{"formula": "reduced-density amorphous InGaZnO4 (ρ = 5.53 g cm⁻³)", "case": "Zn atom (bonded to 4 O; 3.42 Å from the defect) at an O vacancy (charge 0; the missing O was bonded to 2 In and 1 Zn; nearest metals In at 1.6 Å, In at 1.9 Å, Zn at 3.4 Å, Zn at 3.4 Å and Zn at 3.5 Å)", "xc": "HSE06 on r2SCAN geometries", "remark": "such values missed their lab check; a learned potential made the glass", "⁶⁷Zn NMR quadrupolar coupling parameter C_Q [MHz]": 29.8}
{"formula": "amorphous In-Ga-Zn oxide (In:Ga:Zn = 5:1:3)", "case": "Zn atom (bonded to 4 O; 3.83 Å from the defect) at an O vacancy holding one H (charge -1; as H on metal; the missing O was bonded to 1 Ga and 2 Zn; nearest metals In at 1.6 Å, In at 1.8 Å, Zn at 1.9 Å, Zn at 3.5 Å and In at 3.6 Å)", "xc": "DFT-r2SCAN", "remark": "such values missed their lab check; a learned potential made the glass; it may ionize in a larger cell; metals trap two of the electrons, and in HSE06 such forms are almost never as stable as charge +1; the sign means little, as η is near 1", "⁶⁷Zn NMR quadrupolar coupling parameter C_Q [MHz]": 17.7, "EFG asymmetry parameter η": 0.98}
{"formula": "Ga-Zn-O in the amorphous phase (Ga:Zn at. ratio 1:1)", "case": "Zn atom (bonded to 4 O; 3.74 Å from the defect) at an O vacancy holding one H (charge -1; as H on metal; the missing O was bonded to 2 Ga and 2 Zn; nearest metals Ga at 1.3 Å, Zn at 1.8 Å, Zn at 2.1 Å, Zn at 3.2 Å and Zn at 3.4 Å)", "xc": "LAK on r2SCAN geometries", "remark": "such values missed their lab check; a learned potential made the glass; metals trap two of the electrons, and in HSE06 such forms are almost never as stable as charge +1", "⁶⁷Zn NMR quadrupolar coupling parameter C_Q [MHz]": 16.3}
{"formula": "In-Zn-O in the amorphous phase (In:Zn at. ratio 1:3)", "case": "Zn atom (bonded to 4 O; 2.45 Å from the defect) at interstitial H (charge +1; as a hydroxyl; nearest metals Zn at 2.4 Å, Zn at 2.5 Å, Zn at 2.5 Å, Zn at 2.5 Å and In at 2.6 Å)", "xc": "DFT-r2SCAN", "remark": "such values missed their lab check; a learned potential made the glass", "⁶⁷Zn NMR quadrupolar coupling parameter C_Q [MHz]": 15.5, "EFG asymmetry parameter η": 0.80}
{"formula": "Ga-Zn-O in the amorphous phase (Ga:Zn at. ratio 2:1)", "case": "Zn atom (bonded to 4 O at 1.99 to 2.04 Å), defect-free, melt-quenched sample 1", "xc": "r2SCAN with semicore states", "remark": "such values missed their lab check; a learned potential made the glass", "⁶⁷Zn NMR quadrupolar coupling parameter C_Q [MHz]": -10.4}
{"formula": "amorphous InGaZnO_x (In/Ga/Zn molar ratio 2/1/3)", "case": "Zn atom (bonded to 4 O; 2.11 Å from the defect) at an O vacancy (charge +2; the missing O was bonded to 2 In and 1 Zn; nearest metals Zn at 2.1 Å, In at 2.2 Å, In at 2.3 Å, In at 3.3 Å and Zn at 3.5 Å)", "xc": "LAK on r2SCAN geometries", "remark": "such values missed their lab check; a learned potential made the glass", "⁶⁷Zn NMR quadrupolar coupling parameter C_Q [MHz]": 43.3}
{"formula": "amorphous InGaZnO_x (In/Ga/Zn molar ratio 4/2/3)", "case": "Zn atom (bonded to 4 O; 2.40 Å from the defect) at interstitial H (charge +1; as a hydroxyl; nearest metals Zn at 2.4 Å, Zn at 2.5 Å, Zn at 2.6 Å, In at 2.8 Å and In at 3.6 Å)", "xc": "HSE06 on r2SCAN geometries", "remark": "such values missed their lab check; a learned potential made the glass; includes a lasting rearrangement of the glass", "⁶⁷Zn NMR quadrupolar coupling parameter C_Q [MHz]": 23.1}
{"formula": "amorphous InGaZnO_x (In/Ga/Zn molar ratio 1/1/4)", "case": "Zn atom (bonded to 5 O at 2.00 to 2.12 Å), defect-free, melt-quenched sample 1", "xc": "LAK on r2SCAN geometries", "remark": "such values missed their lab check; a learned potential made the glass", "⁶⁷Zn NMR quadrupolar coupling parameter C_Q [MHz]": 14.8}
{"formula": "amorphous InGaZnO_x (In/Ga/Zn molar ratio 1/3/2)", "case": "Zn atom (bonded to 3 O; to 4 O without the defect; 2.65 Å from the defect) at an O vacancy (charge 0; the missing O was bonded to 2 Ga and 1 Zn; nearest metals Ga at 1.5 Å, Ga at 1.8 Å, Zn at 2.7 Å, Ga at 3.4 Å and Zn at 3.5 Å)", "xc": "HSE06 on r2SCAN geometries", "remark": "such values missed their lab check; a learned potential made the glass", "⁶⁷Zn NMR quadrupolar coupling parameter C_Q [MHz]": 53.4}
{"formula": "amorphous InGaZnO_x (In/Ga/Zn molar ratio 4/1/1)", "case": "Zn atom (bonded to 4 O at 1.87 to 2.11 Å), defect-free, melt-quenched sample 1", "xc": "DFT-r2SCAN", "remark": "such values missed their lab check; a learned potential made the glass", "⁶⁷Zn NMR quadrupolar coupling parameter C_Q [MHz]": -31.0, "EFG asymmetry parameter η": 0.69}
{"formula": "amorphous InGaZnO_x (In/Ga/Zn molar ratio 1/1/2)", "case": "Zn atom (bonded to 4 O at 1.89 to 2.01 Å), defect-free, melt-quenched sample 3", "xc": "r2SCAN with semicore states", "remark": "such values missed their lab check; a learned potential made the glass", "⁶⁷Zn NMR quadrupolar coupling parameter C_Q [MHz]": 19.1}
{"formula": "amorphous In-Ga-Zn oxide (In:Ga:Zn = 1:3:6)", "case": "Zn atom (bonded to 3 O and 1 H; to 4 O without the defect; 1.65 Å from the defect) at an O vacancy holding one H (charge -1; as H on metal; the missing O was bonded to 1 Ga and 2 Zn; nearest metals Ga at 1.5 Å, Zn at 1.7 Å, Zn at 1.8 Å, Zn at 2.7 Å and Ga at 3.3 Å)", "xc": "LAK on r2SCAN geometries", "remark": "such values missed their lab check; a learned potential made the glass; metals trap two of the electrons, and in HSE06 such forms are almost never as stable as charge +1", "⁶⁷Zn NMR quadrupolar coupling parameter C_Q [MHz]": 19.1}
{"formula": "amorphous InGaZnO_x (In/Ga/Zn molar ratio 3/1/2)", "case": "Zn atom (neighbours O at 1.89, 1.98 and 2.01 Å; H at 1.72 Å; nearest metal Ga at 3.12 Å; 1.72 Å from the defect) at an O vacancy holding two H (charge 0; as two H on metals; the missing O was bonded to 1 In, 1 Ga and 2 Zn; nearest metals Zn at 1.9 Å, Ga at 1.9 Å, Zn at 2.2 Å, In at 2.8 Å and Ga at 3.4 Å)", "xc": "DFT-r2SCAN", "remark": "such values missed their lab check; a learned potential made the glass; the sign means little, as η is near 1", "⁶⁷Zn NMR quadrupolar coupling parameter C_Q [MHz]": 16.5, "EFG asymmetry parameter η": 0.97}
{"formula": "amorphous In-Ga-Zn oxide (In:Ga:Zn = 2:1:2)", "case": "Zn atom (bonded to 5 O; 3.92 Å from the defect) at an O vacancy holding one H (charge +1; as H on metal; the missing O was bonded to 2 In and 2 Zn; nearest metals In at 2.1 Å, In at 2.3 Å, Zn at 2.5 Å, Zn at 3.1 Å and In at 3.7 Å)", "xc": "HSE06 on r2SCAN geometries", "remark": "such values missed their lab check; a learned potential made the glass", "⁶⁷Zn NMR quadrupolar coupling parameter C_Q [MHz]": 25.9}